DFT results

r2SCAN meta-GGA predicts that tetragonal YV2Ru3 (space group P4/mmm, no. 123) (on the lattice of YNb2Ru3) has a density of states within about 0.2 eV of the Fermi energy of 0.837 states/eV per atom.
DFT-LDA gives tetragonal Sc2FeAlC (space group P4/mmm, no. 123) (at 3 GPa) a density of states within about 0.2 eV of the Fermi energy of 0.538 states/eV per atom.
WC gives D022 NbNi3 (-0.75% biaxial strain in the (001) plane) a density of states within about 0.2 eV of the Fermi energy of 0.415 states/eV per atom and an average Fermi velocity of 4.037 10⁵ m/s.
HISS predicts that cubic UAl2 (space group Fd-3m, no. 227) (+3% uniaxial strain along [001]) has a density of states within about 0.2 eV of the Fermi energy of 0.274 states/eV per atom, a spin polarization around the Fermi energy of -33.09 % and a maximum local spin moment of 2.524 μB.
DFT (PBEsol) gives Cr2Fe3Co2 (space group Cm) a density of states within about 0.2 eV of the Fermi energy of 1.134 states/eV per atom, a spin polarization around the Fermi energy of -7.05 % and a maximum local spin moment of 1.996 μB.
DFT-LDA gives rhombohedral Ga5N4Sb (space group R3m, no. 160) a density of states within about 0.2 eV of the Fermi energy of 0.113 states/eV per atom.
r2SCAN meta-GGA predicts that tetragonal Y2AuZn3 (space group P4mm, no. 99) has a density of states within about 0.2 eV of the Fermi energy of 0.610 states/eV per atom.
WC predicts that Cr2Zn2CoNi (space group Amm2) has a density of states within about 0.2 eV of the Fermi energy of 0.510 states/eV per atom.
SG4 predicts that hexagonal NbS (space group P-6m2, no. 187) (+0.75% biaxial strain in the (0001) plane) has a density of states within about 0.2 eV of the Fermi energy of 0.599 states/eV per atom, an average Fermi velocity of 5.844 10⁵ m/s, a strain energy per atom of 1.585 meV atom⁻¹ and a mean biaxial stress (tension positive) of 2.421 GPa.
r²SCAN+rVV10 predicts that C15 ScNi2 (+2% uniaxial strain along [001], other dimensions held) has a density of states within about 0.2 eV of the Fermi energy of 0.703 states/eV per atom, a strain energy per atom of 3.622 meV atom⁻¹ and a σ_uniaxial (tensile > 0) of 4.334 GPa.
DFT (PBEsol) predicts that MnPt3Pd (space group Imm2) (remark: not the ground state) has a density of states within about 0.2 eV of the Fermi energy of 1.319 states/eV per atom, a spin polarization around the Fermi energy of 18.05 % and a maximum local spin moment of 3.658 μB.
r2SCAN meta-GGA gives monoclinic Mo5Ni2 (space group C2/m, no. 12) (at 3 GPa) a density of states within about 0.2 eV of the Fermi energy of 0.772 states/eV per atom.
v2-sregTM gives cubic LuMg2La (space group Fm-3m, no. 225) a density of states within about 0.2 eV of the Fermi energy of 1.036 states/eV per atom and an average Fermi velocity of 3.215 10⁵ m/s.
BEEF-vdW gives V2MoSn (space group Ama2) (-0.75% biaxial strain in the (010) plane) (remark: doubtful: the average over energy may be far from the value at the Fermi level itself, and can even change the other way) a density of states within about 0.2 eV of the Fermi energy of 0.650 states/eV per atom.
EV93 gives tetragonal Pd4Ni4Pt (space group I4/mmm, no. 139) a density of states within about 0.2 eV of the Fermi energy of 1.448 states/eV per atom, a spin polarization around the Fermi energy of -78.11 % and a maximum local spin moment of 0.861 μB.
MVS gives rhombohedral V3In2 (space group R-3m, no. 166) (at 2 GPa) a density of states within about 0.2 eV of the Fermi energy of 0.787 states/eV per atom.